First-principles data

Q: What does r2SCAN+D3(BJ) give for Ti2HfS2Se4 (P3m1)?
A: The single-crystal elastic constant C33 is 42.83 GPa, the single-crystal elastic constant C44 is 12.80 GPa and the Voigt-Reuss-Hill Poisson ratio ν_VRH is 0.217.

Task: estimate the AM05 result for TaCsCl3 (P63/mmc) (remark: doubtful: it includes the strain energy of another functional's geometry).
Answer: formation energy per atom -1.2 eV/atom

Task: estimate the PBEsol result for CuGdF6 (R-3m) (with the lattice vectors of LaCuF6) (remark: doubtful).
Answer: average electron effective mass 1.02 mₑ

Q: What does HSE06+D3(BJ) give for C10H16N4O4 (P21/c) (external pressure of 2 GPa) (remark: without LO-TO splitting)?
A: The highest Γ-point phonon frequency is 3284 1/cm.

Q: What does r²SCAN give for MoCrSb4 (Cm) (+2.4% biaxial strain in the (001) plane)?
A: The volume per atom is 23 Å^3/atom.

Q: What does r²SCAN give for Mg2Zn4Se5Te (Cm)?
A: The average electron effective mass is 0.15 mₑ.

Q: What does optB88-vdW give for Pd5Ni5Ta2 (Pmmm) (-1% uniaxial deformation along [010])?
A: The electronic DOS in a window of about ±0.4 eV centered on the Fermi energy is 0.765 states/eV per atom.

Q: What does rMGGAC give for Cu2CaO3 (Cmmm)?
A: The electronic DOS in a window of about ±0.2 eV centered on the Fermi energy is 0.321 states/eV per atom.

Q: What does AM05 give for Ni7Ta (I4/mmm) (with the lattice vectors of TaPd7)?
A: The net magnetization is 0.2 Bohr magnetons per atom.

Q: What does LDA+SOC give for Sn3S (Pmm2) (remark: doubtful: the k-mesh, or the interpolation on it, may be too coarse)?
A: The electronic DOS in a window of about ±0.2 eV centered on the Fermi energy is 0.407 states/eV per atom and the ⟨v_F⟩ is 6.932 10⁵ m/s.

Task: estimate the HSE06+D3 result for C6H8P2O4S (P21/m).
Answer: volume per atom 13 Å^3/atom

Q: What does PET-MAD-S 1.6 (machine-learned potential) give for AlAg4Mg3 (I4/mmm)?
A: The lowest optical phonon frequency at Γ (imaginary shown as negative) is 63.04 1/cm.